DFT-PBEsol predicts that trigonal Zn$_2$PI (11$\bar{2}$0) (P3m1, #156) (8.1 Å film) has an average nearest-neighbor distance of 2.364 Å, an extent of the slab's atomic coordinates along the surface normal of 6.619 Å and a minimum atomic pair distance r$_{min}$ of 2.226 Å. r2SCAN+D3(BJ) predicts that Bi replacing Te (next to 2 Hf and 1 Ta) in monoclinic HfTaTe$_4$ (P2/m, #10) (1 in 16) (remark: doubtful: the cells may differ in a second way, such as a distortion that only some of them made, so their differences needn't come from the stated change) has a density of states N(E) averaged over approximately E$_F$ ± 0.4 eV of 0.411 states/eV per atom. DFT-PBE gives rhombohedral Rh$_2$O$_3$ (0001) (R$\bar{3}$c, #167) (4.7 Å film) an electron work function of 5.15 eV. DFT-PBE predicts that the (110) surface of Rh2CdPb3 (Fmm2) (5.0 Å film) has a density of states N(E) averaged over approximately E$_F$ ± 0.2 eV of 0.588 states/eV per atom. PET-OMat-S+D3(BJ) (machine-learned potential) predicts that monoclinic SnPtS$_2$Se$_2$ (C2/m, #12) has a formation energy of -0.42 eV/atom. MACE-MPA-0 (machine-learned potential) gives monoclinic ordered Hg$_{0.375}$Zn$_{0.625}$Se (Pm, #6) a K$_0$ of 49 GPa. revTPSS gives a neutral La-site vacancy in monoclinic LaYO$_3$ (Cm, #8) (under +4.5% of biaxial strain in the (10-10) plane, 30-atom cell, from the pure elements) (remark: doubtful: it includes the strain energy of another functional's geometry) a ΔE$_f$ of 11.95 eV. PET-OMat-S (machine-learned potential) predicts that rhombohedral Be$_2$Co$_4$GaGe (R$\bar{3}$m, #166) has an elastic constant C$_{44}$ of 88.89 GPa.